First-principles data

DFT (r2SCAN) gives NiBaAs2 (Fmm2) an interband ε_2 at 0.5 eV of 23, an interband ε_2 at 0.75 eV of 19, an interband ε_2 at 1 eV of 15, an interband ε_2 at 1.25 eV of 13, an interband ε_2 at 1.5 eV of 12 and an interband ε_2 at 2 eV of 8.4. DFT (r2SCAN) gives CrRhPt14 (P4/mmm) a Fermi-level density of states g(E_F) in the presence of SOC of 1.41 per eV per atom and an atomization energy per atom with SOC of 5.14 eV/atom. DFT (r2SCAN) gives Au5CuMg2 (Pbam) a Fermi-level density of states g(E_F) in the presence of SOC of 0.30 per eV per atom. hybrid DFT (HSE06) predicts that Sc2ZnGeO6 (R3) has a computed E_g of 5.28 eV. DFT (r2SCAN) gives Ba5B4O10F2 (C2/c) a splitting of the top two valence bands of 0.00 eV. DFT (r2SCAN) predicts that Nb7B6C3 (Cmmm) has a Fermi-level density of states of 0.18 per eV per atom. DFT (r2SCAN) gives HfYN2 (R-3m) a G of 164 GPa, a Young's modulus of 396 GPa, a negative ratio of transverse to axial strain of 0.20, a density of 9.52 g/cc, a K of 223 GPa and a universal anisotropy index (5G_V/G_R + K_V/K_R − 6) of 0.05. r2SCAN+U predicts that NpMg3Cs2F12 (R-3m) has a saturation magnetisation μ_0M_s of 0.12 T.